According to DFT-PBEsol, AlCo7 (Fm-3m, cubic) (+1.5% [001] uniaxial strain) has a density of states within about 0.2 eV of the Fermi level of 1.325 states/eV per atom, a spin polarisation near the Fermi level of -62.96 %, a largest spin moment on one atom of 1.489 μB, an energy relative to the unstrained cell of 1.124 meV/atom and a uniaxial stress, positive in tension of 2.159 GPa.
At the DFT-r2SCAN level, CdZn3Te4 (P-4m2) (+1.6% biaxial strain in the (001) plane) (remark: without LO-TO splitting) shows a highest zone-center phonon of 186 cm-1.
According to DFT-PBEsol, Al5P2As2Sb (Imm2) has a computed smallest direct gap of 0.949 eV.
According to r2SCAN+rVV10, AuRbSSe (Pmc21, orthorhombic) (remark: doubtful) has a hole mass (harmonic mean over directions) of 4.101 m_e.